Simulation summary

[HSE06+rVV10 on r²SCAN+rVV10 geometries] individual Mo atom on free-standing graphene with a pore-6 defect (six atoms of one ring removed), its 6 edge atoms each decorated with a single H (remark: the same calculation in r2SCAN+rVV10 missed its lab check): ETS − E_free atom for penetration through the sheet = 2.78 eV, saddle-point energy for permeation through the sheet, relative to an adatom on the pristine sheet = 3.05 eV
[r²SCAN] polar Pca2₁ phase of ZrO2 with 6.25 cat.% Ce, (001) film at -2% biaxial strain, one quasi-random Zr30Ce2O64 cell, uniform polarization reversal with oxygen crossing the cation planes, through Pbcm (remark: the same calculation in r2SCAN+rVV10 missed its lab check; real films switch at far lower fields): forward-switching intrinsic Ec, from the steepest gradient of the energy–polarization path = 16.1 MV/cm, Ec (intrinsic, max. path slope, backward) = 16.0 MV/cm
[r²SCAN] amorphous In-Ga-Zn oxide (In:Ga:Zn = 3:1:1), Ga atom (neighbours O at 1.79, 1.81 and 1.82 Å; nearest metal Zn at 2.89 Å; 1.99 Å from the defect) at an O vacancy (charge +1; the missing O was bonded to 2 In and 1 Ga; nearest metals In at 1.7 Å, Ga at 2.0 Å, In at 2.3 Å, In at 3.0 Å and In at 3.4 Å) (remark: a learned potential made the glass; it may ionize in a larger cell; this form is never the stable one in HSE06): atomic s spin population ρs in the PAW sphere = 0.024 electrons, p-electron spin moment of the atom within its PAW sphere = 0.045 electrons, d spin density integrated over the atom's PAW sphere = 0.014 electrons
[HSE06 on r²SCAN geometries] amorphous indium gallium zinc oxide with an atomic ratio of In:Ga:Zn = 5:1:3, O atom (bonded to 4 In; to 3 In without the defect; 3.96 Å from the defect) at an O vacancy (charge +2; the missing O was bonded to 2 In and 1 Zn; nearest metals Zn at 2.2 Å, In at 2.3 Å, In at 2.7 Å, Zn at 3.2 Å and In at 3.3 Å) (remark: such values missed their lab check; a learned potential made the glass): NQCC C_Q for ¹⁷O = 2.02 MHz
[HISS] interstitial O in amorphous In-Ga oxide (In:Ga = 1:1), at a site where it rests at charge 0 as a peroxide ion, with O bonded to Ga at 1.95 Å, and O bonded to Ga at 1.92 Å, Ga at 1.96 Å (remark: a learned potential made the glass; not checked against measurements, and a related check on crystals missed; a single hole may be bound too weakly; one site in one model): E_CBM - E(0/−) = 1.26 eV, E_CBM - E(−/2−) = 1.40 eV, E(0/−) - E_VBM = 2.46 eV, E(−/2−) - E_VBM = 2.32 eV
[PBEsol ΔSCF on r²SCAN+rVV10 geometries] Ir(111)-(2×2) with 0.25 ML of O in fcc sites, C atom (in CO; bonded to O, and to O of the surface) of reacted dicobalt hexacarbonyl tert-butylacetylene (split into C10H10Co2O4 (on Ir), CO (on Ir and O) and CO2 (with O from the slab, with no bond to the surface)), coverage 0.98 per nm² (remark: not checked against measurements; other products may be lower): core-level C 1s binding-energy shift (relative to C bonded to O and Co in gaseous CCTBA, after adding the adsorbate-free surface's work function) = 1.09 eV
[PBE0-D3(BJ)//ωB97X-D3(BJ)] gaseous GaFBr2, name: dibromofluorogallium: vertical ionisation energy (VIE) = 10.95 eV
[r²SCAN-D4//ωB97X-D3(BJ)] the gas-phase silylation MoO2Cl2 + SiH4 → MoO2(SiH3)Cl + HCl (remark: not checked against measurements): activation enthalpy at 298 K relative to the separated reactants on the singlet surface = 153.2 kJ mol⁻¹
[r²SCAN] Y+Ta co-substituted HfO2 with the tetragonal P42/nmc structure (cation-site fractions: 3.12% Y, 3.12% Ta), stress-free, one quasi-random Hf30YTaO64 cell (remark: not checked against measurements; the tetragonal cell is distorted, and is tetragonal only on average; the cell is held, and may deform if free): mean optical dielectric constant = 4.72
[scalar-relativistic Hartree-Fock] neutral Kr atom interacting with a neutral Cd atom in vacuum, lowest electronic state found, relative to the separate atoms (remark: not checked against measurements): energy relative to the separated atoms at R = 1.3 Å = 60.95 eV, energy relative to the separated atoms at R = 1.4 Å = 42.32 eV, energy relative to the separated atoms at R = 1.5 Å = 29.74 eV, energy relative to the separated atoms at R = 1.6 Å = 21.11 eV, energy relative to the separated atoms at R = 1.8 Å = 10.96 eV, energy relative to the separated atoms at R = 2 Å = 5.958 eV
[r²SCAN with HSE06 band edges] hexagonal La2O3 [P-3m1, no. 164], Li interstitial defect, with the pure elements as reservoirs (remark: a lower state may be missing; not checked against measurements): defect formation energy at mid-gap = -0.08 eV, favored charge state for the Fermi level at the gap center = 1 e
[CCSD(T)//PBE0-D3(BJ)] the gas-phase reaction SiMe3(OMe) + H2O → SiMe2(OH)(OMe) + CH4: heat of reaction at 298 K (ΔH, negative if exothermic) = -114.7 kJ mol⁻¹